{"compound": "PrP5 (praseodymium pentaphosphide)", "space_group": "P21/m, #11", "method": "DFT (r2SCAN)", "bulk modulus [GPa]": 64}
{"compound": "Ba2LaIrO6", "space_group": "P42/m, #84", "method": "hybrid DFT (HSE06)", "calculated least direct gap [eV]": 1.60}
{"compound": "KI2", "space_group": "C2/m, #12", "method": "r2SCAN+rVV10", "elastic constant (C11) [GPa]": 32.9, "elastic constant (C12) [GPa]": 3.7, "elastic constant (C13) [GPa]": 5.0, "elastic constant (C22) [GPa]": 17.4, "elastic constant (C23) [GPa]": 9.0, "elastic constant (C33) [GPa]": 14.5}
{"compound": "TlHgPF6", "space_group": "Cm", "method": "r2SCAN+rVV10", "formation energy [eV/atom]": -2.37}
{"compound": "CaCu2Si", "space_group": "Cmcm, #63", "method": "hybrid DFT (HSE06)", "calculated band gap [eV]": 0.00}
{"compound": "NaGeTaO5", "space_group": "C2/c, #15", "method": "DFT (r2SCAN)", "shear modulus [GPa]": 52.8, "Young's modulus [GPa]": 133, "Poisson ratio": 0.26, "density [g/cm³]": 5.77, "hydrostatic bulk modulus [GPa]": 80.2, "universal anisotropy index": 2.0}
{"compound": "La2MgPt4Sb3", "space_group": "P-4m2", "method": "DFT (r2SCAN)", "states at the Fermi level [per eV per atom]": 0.46}
{"compound": "half-Heusler TaPtGa", "method": "DFT (r2SCAN)", "gap slope with pressure [meV/GPa]": 2.0, "calculated gap slope with log volume [eV]": -0.39, "calculated least direct gap slope with log volume [eV]": -0.51, "hydrostatic bulk modulus [GPa]": 194}
{"compound": "Ca2NiSi2", "space_group": "C2/m, #12", "method": "DFT (r2SCAN)", "mean Bader charge (Ca) [e]": 1.34, "mean Bader charge (Ni) [e]": -0.86, "mean Bader charge (Si) [e]": -0.91}
{"compound": "Ba2PtGaO6", "space_group": "R-3m", "method": "DFT (r2SCAN)", "mean Bader basin volume (Ba) [Å³]": 21.9, "mean Bader basin volume (Pt) [Å³]": 11.5, "mean Bader basin volume (Ga) [Å³]": 6.9, "mean Bader basin volume (O) [Å³]": 12.3}
{"compound": "ScIrH3", "space_group": "Cmcm", "method": "DFT (r2SCAN)", "states at Fermi level with spin-orbit coupling [per eV per atom]": 0.11, "cohesive energy with spin-orbit coupling [eV/atom]": 4.13}
{"compound": "La6ScZn5", "space_group": "Cmmm, #65", "method": "DFT (r2SCAN)", "resistivity times mean free path along worst axis [×10⁻¹⁶ Ω m²]": 28.3}
{"compound": "Li3TbBi2", "space_group": "P-3m1, #164", "method": "DFT (r2SCAN)", "states at Fermi level with spin-orbit coupling [per eV per atom]": 0.07}
{"compound": "V5Ni4P4", "space_group": "I4/m, #87", "method": "DFT (r2SCAN)", "colour CIELAB (L*)": 77, "colour CIELAB (a*)": 3, "colour CIELAB (b*)": 3, "colour CIELAB (C*)": 4}
{"compound": "Ba2CuP2", "space_group": "C2/m", "method": "r2SCAN+rVV10", "electrons per atom (filled shells, Ba 5p)": 6.0, "band centre from the Fermi level (filled shells, Ba 5p) [eV]": -13.84, "electrons per atom (filled shells, Cu 3d)": 9.8, "band centre from the Fermi level (filled shells, Cu 3d) [eV]": -3.38, "electrons per atom (filled shells, P 3p)": 4.6, "band centre from the Fermi level (filled shells, P 3p) [eV]": -2.68}
{"compound": "C18H32N4O4", "space_group": "P-1, #2", "method": "r2SCAN+rVV10", "calculated least direct gap [eV]": 4.87}